Calculated properties

Task: estimate the r2SCAN+rVV10 result for K4CuInTe4 (I222).
Answer: bulk modulus 20 GPa